Calculated properties

Compound & Space group & Method & Result \\
\hline
Rb$_4$YNp$_3$S$_8$ & R$\bar{3}$m & r2SCAN+rVV10 & mean Bader basin volume (Rb) 27.6 Å³; mean Bader basin volume (Y) 14.9 Å³; mean Bader basin volume (Np) 21.4 Å³; mean Bader basin volume (S) 32.7 Å³ \\
Pd$_5$Bi$_2$Se$_2$ & C2/m & DFT (r2SCAN) & mean Bader basin volume (Pd) 18.7 Å³; mean Bader basin volume (Bi) 27.9 Å³; mean Bader basin volume (Se) 26.6 Å³ \\